Computed values

Task: estimate the r²SCAN result for the RuPS(100) surface (P21/c) (5.3 Å film).
Answer: electron affinity 4.88 eV

Task: estimate the SG4 result for the Sr2CuO2Br(11-20) surface (R-3m) (4.0 Å film).
Answer: electron affinity 1.54 eV

Q: What does HSE12s give for the ordered Ba0.2Ca0.8Te(110) surface (C2/m) (8.6 Å film)?
A: The electron affinity is 2.81 eV.

Q: What does HSE give for the (001) surface of Cu2HfSSe2 (C2/m) (13.3 Å film)?
A: The electron affinity is 3.55 eV.